CdSiN2 (R-3m)
functional: rSCAN
DOS within ~0.2 eV of EF: 0.165 states/eV per atom
Fermi-surface average of vF: 2.238 10⁵ m/s

gold (Au), -3% biaxial strain in the (111) plane
functional: DFT (r2SCAN)
DOS within ~0.2 eV of EF: 0.266 states/eV per atom
Fermi-surface average of vF: 14.43 10⁵ m/s
direction-averaged Drude plasma frequency: 9.240 eV
ab-plane unscreened plasma frequency: 9.345 eV
unscreened plasma frequency along c: 9.027 eV
⟨ρλ⟩ (orientational average): 8.418 10⁻¹⁶ Ω m²
experiment: unstrained Au (Fm-3m): plasma energy = 9.02 eV (Drude fit to measurements, epsilon infinity taken as 1), plasma energy = 8.9 eV (Drude fit with constant interband permittivity), plasma energy = 8.6 eV (Drude model)